ZnGeAs2 (P-4m2) was studied in PBEsol, where its E − E(I-42d) equals 23.69 meV atom⁻¹. Within non-SCC DFTB (tight binding), SiO2 (I41/amd) is found to have an E − E(I-42d) of 311.8 meV atom⁻¹. Within LDA (VWN), SiS2 (Pa-3) (remark: doubtful: it includes the strain energy of another functional's geometry) is found to have an E − E(I-42d) of 339.2 meV atom⁻¹. AgAlS2 (P3m1) was studied in r2SCAN (remark: doubtful: it includes the strain energy of another functional's geometry), where its E − E(I-42d) equals 74.12 meV atom⁻¹. 4H-SnS2 (P63mc) was studied in MACE-MPA-0+D3(BJ) (machine-learned potential), where its E − E(I-42d) equals -125.2 meV atom⁻¹. Within PET-OMAD-S (machine-learned potential), CuInSe2 (I41/amd) is found to have an E − E(I-42d) of 161.1 meV atom⁻¹. Within LDA, GeS2 (Pa-3) (remark: doubtful: it includes the strain energy of another functional's geometry) is found to have an E − E(I-42d) of 273.2 meV atom⁻¹. Within r2SCAN, CuInS2 (R3m) (remark: doubtful: it includes the strain energy of another functional's geometry) is found to have an E − E(I-42d) of 69.98 meV atom⁻¹. CdSnAs2 (P-4m2) was studied in PBE (remark: doubtful: it includes the strain energy of another functional's geometry), where its E − E(I-42d) equals 24.54 meV atom⁻¹. CuPt-ordered InSb0.5As0.5 was studied in r2SCAN+D3(BJ) (remark: doubtful: it includes the strain energy of another functional's geometry), where its E − E(I-42d) equals 17.47 meV atom⁻¹. Within SCAN, AgGaO2 (R3m) (remark: doubtful: it includes the strain energy of another functional's geometry) is found to have an E − E(I-42d) of -22.67 meV atom⁻¹. LiAgF2 (Pmn21) was studied in SevenNet-0+D3(BJ) (machine-learned potential) (remark: doubtful: it relaxed to a cell whose proportions differ from the given one's by over 8%), where its E − E(I-42d) equals -9.31 meV atom⁻¹. CuPt-type CuGaS2 was studied in PBE, where its E − E(I-42d) equals 175.0 meV atom⁻¹. Within PET-OMAD-S (machine-learned potential), chalcopyrite AgGaS2 (relaxed from the Cc phase) is found to have an E − E(I-42d) of 0.000 meV atom⁻¹. NaS2 (P63/mmc) was studied in r2SCAN+rVV10 (remark: doubtful: it includes the strain energy of another functional's geometry), where its E − E(I-42d) equals 946.4 meV atom⁻¹.